[r2SCAN+rVV10] LiAgGa2 (F-43m, cubic): crystallographic density D_x = 6.69 g cm⁻³, decomposition energy ΔE_d (compound minus competing phases) = 85 meV/atom, cohesive energy of the solid = 2.84 eV atom⁻¹, DOS(E_F) = 0.22 per eV per atom
[r2SCAN meta-GGA] HfGa2 (I41/amd): crystallographic density D_x = 10.26 g cm⁻³, decomposition energy ΔE_d (compound minus competing phases) = -7 meV/atom, cohesive energy of the solid = 4.54 eV atom⁻¹, DOS(E_F) = 0.29 per eV per atom
[r2SCAN+rVV10] B1 calcia: crystallographic density D_x = 3.41 g cm⁻³, cohesive energy of the solid = 5.81 eV atom⁻¹ [lab value: density = 3.4 g/cm³ (298 K), cohesive energy = 253.9 kcal/mol (experimental atomization energy per formula unit)]
[r2SCAN meta-GGA] Bi3Cu4InW8O32 (P-1): crystallographic density D_x = 7.95 g cm⁻³, decomposition energy ΔE_d (compound minus competing phases) = 28 meV/atom, cohesive energy of the solid = 5.65 eV atom⁻¹
[r2SCAN meta-GGA] LaFeGeH (P4/nmm, tetragonal): crystallographic density D_x = 6.52 g cm⁻³, decomposition energy ΔE_d (compound minus competing phases) = 59 meV/atom, cohesive energy of the solid = 4.31 eV atom⁻¹, DOS(E_F) = 0.08 per eV per atom
[r2SCAN+rVV10] Gd3Pd4Si4 (Immm, orthorhombic): crystallographic density D_x = 8.17 g cm⁻³, decomposition energy ΔE_d (compound minus competing phases) = 17 meV/atom, cohesive energy of the solid = 5.51 eV atom⁻¹, DOS(E_F) = 0.53 per eV per atom
[r2SCAN meta-GGA] La3MgO (Pm-3m, cubic): crystallographic density D_x = 5.65 g cm⁻³, decomposition energy ΔE_d (compound minus competing phases) = -27 meV/atom, cohesive energy of the solid = 4.58 eV atom⁻¹, DOS(E_F) = 0.71 per eV per atom
[r2SCAN meta-GGA] Sc4ZrN4 (R-3m, rhombohedral): crystallographic density D_x = 4.62 g cm⁻³, decomposition energy ΔE_d (compound minus competing phases) = 47 meV/atom, cohesive energy of the solid = 6.45 eV atom⁻¹, DOS(E_F) = 0.38 per eV per atom
[r2SCAN meta-GGA] NaYIrO4 (Pnma, orthorhombic): crystallographic density D_x = 7.18 g cm⁻³, decomposition energy ΔE_d (compound minus competing phases) = 65 meV/atom, cohesive energy of the solid = 5.51 eV atom⁻¹, DOS(E_F) = 0.22 per eV per atom
[r2SCAN meta-GGA] K3BiTe3 (P213, cubic): crystallographic density D_x = 4.14 g cm⁻³, decomposition energy ΔE_d (compound minus competing phases) = -18 meV/atom, cohesive energy of the solid = 2.63 eV atom⁻¹
[r2SCAN meta-GGA] AcPt2In (Pnma, orthorhombic): crystallographic density D_x = 12.78 g cm⁻³, decomposition energy ΔE_d (compound minus competing phases) = -27 meV/atom, cohesive energy of the solid = 5.37 eV atom⁻¹, DOS(E_F) = 0.57 per eV per atom
[r2SCAN+U] Zn7Ni8PdO16 (R-3m): crystallographic density D_x = 7.00 g cm⁻³, decomposition energy ΔE_d (compound minus competing phases) = 91 meV/atom
[r2SCAN meta-GGA] Li6HfZr2N6 (P-31m, trigonal): crystallographic density D_x = 5.37 g cm⁻³, decomposition energy ΔE_d (compound minus competing phases) = 1 meV/atom, cohesive energy of the solid = 5.06 eV atom⁻¹
[r2SCAN meta-GGA] Ag3Sn2Ge3P6 (I-43m, cubic): crystallographic density D_x = 5.47 g cm⁻³, decomposition energy ΔE_d (compound minus competing phases) = -12 meV/atom, cohesive energy of the solid = 3.43 eV atom⁻¹
[r2SCAN meta-GGA] Ti2Co12P7 (P-6, hexagonal): crystallographic density D_x = 7.30 g cm⁻³, decomposition energy ΔE_d (compound minus competing phases) = -6 meV/atom, cohesive energy of the solid = 4.91 eV atom⁻¹, DOS(E_F) = 0.39 per eV per atom
[r2SCAN+rVV10] Sn24Ge7VTe32 (R3m, rhombohedral): crystallographic density D_x = 6.27 g cm⁻³, decomposition energy ΔE_d (compound minus competing phases) = 34 meV/atom, cohesive energy of the solid = 3.29 eV atom⁻¹, DOS(E_F) = 0.00 per eV per atom
[r2SCAN meta-GGA] Y4As3Se (I4/mmm): crystallographic density D_x = 5.60 g cm⁻³, decomposition energy ΔE_d (compound minus competing phases) = 1 meV/atom, cohesive energy of the solid = 5.38 eV atom⁻¹, DOS(E_F) = 0.21 per eV per atom
[r2SCANh] Sr16Y7Bi8SiO48 (P-1, triclinic): crystallographic density D_x = 6.43 g cm⁻³
[r2SCAN meta-GGA] Hf5Re4In (P4/mmm, tetragonal): crystallographic density D_x = 15.90 g cm⁻³, decomposition energy ΔE_d (compound minus competing phases) = 12 meV/atom, cohesive energy of the solid = 6.81 eV atom⁻¹, DOS(E_F) = 0.54 per eV per atom
[r2SCAN meta-GGA] Sr2Bi2O2S3 (C2/m, monoclinic): crystallographic density D_x = 5.82 g cm⁻³, cohesive energy of the solid = 4.24 eV atom⁻¹
[r2SCAN meta-GGA] MgZr36C24 (R-3, rhombohedral), spin-restricted: crystallographic density D_x = 6.17 g cm⁻³, cohesive energy of the solid = 7.15 eV atom⁻¹, DOS(E_F) = 0.475 per eV per atom
[r2SCAN meta-GGA] Pt2Al (Pnma): crystallographic density D_x = 15.84 g cm⁻³, decomposition energy ΔE_d (compound minus competing phases) = -13 meV/atom, cohesive energy of the solid = 5.88 eV atom⁻¹, DOS(E_F) = 0.36 per eV per atom
[r2SCAN+rVV10] BaGaBi2 (Cmcm, orthorhombic): crystallographic density D_x = 7.61 g cm⁻³, decomposition energy ΔE_d (compound minus competing phases) = 120 meV/atom, cohesive energy of the solid = 3.11 eV atom⁻¹, DOS(E_F) = 0.56 per eV per atom
[r2SCAN meta-GGA] OsRh36Sn23 (R3, rhombohedral): crystallographic density D_x = 10.34 g cm⁻³, decomposition energy ΔE_d (compound minus competing phases) = 108 meV/atom, cohesive energy of the solid = 4.95 eV atom⁻¹, DOS(E_F) = 0.33 per eV per atom